Simulation summary

Compound	Space group	Case	Functional	Result
Ru5Pt	P-62m	-	DFT (PBEsol)	lowest optical phonon at the zone centre (negative if imaginary) 154.6 cm⁻¹; resistivity from phonons at 300 K (in the basal plane) 23.13 μΩ cm; resistivity from phonons at 300 K (along c) 9.731 μΩ cm; electron-phonon coupling constant λ 0.352; electrons' mean free path at 300 K 6.784 nm
Ge4RuP4	P1	under biaxial strain of -1.5% in the (001) plane	HSE06 hybrid DFT	lattice constant a 4.990 Å; lattice constant b 5.679 Å; lattice constant c 6.357 Å; density 5.391 g/cm³; mean distance to the nearest neighbour 2.322 Å; shortest distance from P to its first shell of neighbours 2.283 Å